Calculated properties

crystal & symmetry & case & theory & remark & result \\
\hline
interstitial oxygen at the asymmetric Σ27 grain boundary (1 $\bar{4}$ 1)/($\bar{1}$1 $\bar{4}$ 5) in body-centred cubic tungsten (35.4° misorientation) & - & number 46 of 88 candidate sites, most stable first, ranked by a machine-learned force field, solute areal density 0.78 nm⁻² & LAK + Landauer transport & the same calculation in r2SCAN missed its lab check on pure metals' clean boundaries; it moved off that site as it relaxed & additional specific resistance due to the solute 0.070 fΩ m²; Sharvin-corrected specific resistance 1.73 fΩ m²; electron reflection coefficient R (mean), (1 $\bar{4}$ 1) side incidence 57.2 %; electron reflection coefficient R (mean), ($\bar{1}$1 $\bar{4}$ 5) side incidence 55.6 %; Landauer conductance divided by cross-sectional area 0.3267 ×10¹⁵ S/m² \\
amorphous Ga2O3 & - & O atom (bonded to 3 Ga at 1.92 to 1.94 Å), defect-free, quenched sample 1 & LAK on r2SCAN geometries & such values missed their lab check; a learned potential made the glass & electric quadrupole coupling constant C_Q of the O-17 nucleus 5.53 MHz \\
MeOH adsorbed on Ru(0001), with a full layer of H in fcc hollows & - & undissociated, 0.99 molecules/nm² & vdW-DF2 & not checked against measurements & adsorption energy (negative if bound) -0.24 eV \\
P substitution for Al at the (112)[1$\bar{1}$0] symmetric tilt GB in CuAl$_{2}$ (θ phase) & - & A = 0.83 nm² per solute & r2SCAN & not checked against measurements; the fracture surfaces are metastable & free-surface minus interface segregation energy per solute atom (Rice-Wang, negative = embrittling), with the most stable site on either fracture surface -1.37 eV; work of separation with solute minus that without, per area (solute at the most stable site of either fracture surface) -0.27 J/m²; FS segregation energy of the solute from a substitutional site in bulk CuAl$_{2}$, minimum-energy site on either fracture surface (negative = bound) -1.65 eV \\
amorphous HfO2 with 6.7 OH per nm² & - & (cyclopentadienyl)tris(dimethylamido)hafnium adsorbed on a full inhibitor layer of 1,3-dimethylimidazol-2-ylidene (bound by IMe + H* → C5H9N2*; 0.8 per nm²), 1.19 nm² cell & r2SCAN+rVV10 & it binds more strongly between the inhibitors; one patch of a glass that a learned potential made & d(N_ads–H_surf), shortest 1.60 angstrom; d(Hf_ads–O_surf), shortest 2.29 angstrom; Hf height of the precursor above the pristine layer's top heavy atom 2.1 angstrom; net QTAIM (Bader) charge of the adsorbed species 0.03 e \\
Cl-atom loss on electron ionization of gaseous AgCl(C$_{2}$H$_{4}$) (products: Ag(C$_{2}$H$_{4}$)⁺ + Cl + 2 e⁻) & - & - & ωB97M-V//ωB97X-D3(BJ) & not checked against measurements & 0 K thermochemical threshold energy 10.16 eV \\
PtHg$_{2}$ intermetallic & P4/mmm & - & PBEsol + Boltzmann transport with electron-phonon scattering & the same calculation in r2SCAN missed its lab check on Hall coefficients for a constant mean free path; the lattice has imaginary phonons at 295 K in one or more functionals & low-field Hall coefficient R$_{0}$ for H ∥ a at T = 295 K -0.484 ×10⁻¹⁰ m³/C; weak-field ordinary Hall constant at 295 K for a c-axis field (positive if hole-like) 0.406 ×10⁻¹⁰ m³/C; low-field ordinary Hall constant at 295 K, averaged over field directions (positive if hole-like) -0.187 ×10⁻¹⁰ m³/C; Hall mobility μ$_{H}$ limited by electron-phonon scattering (T = 295 K, from orientationally averaged quantities) 2.3 cm²/Vs \\
tetragonal rutile SnO$_{2}$ & - & Al–vacancy complex (Al$_{\mathrm{Sn}}$–Vac$_{\mathrm{O}}$), charge +1, atom: Al with 5 O at 1.77 to 1.92 Å, part of the defect & r2SCAN ΔSCF & such values missed their lab check, which had only other elements & Al 2p core-level binding energy shift relative to substitutional Al on the Sn site in charge state -1 0.61 eV; initial-state component of the Al 2p XPS chemical shift, referenced to aluminum substituting for tin in the -1 charge state 0.58 eV; core-hole screening contribution to the Al 2p binding-energy shift with respect to substitutional Al_Sn with charge -1 0.03 eV \\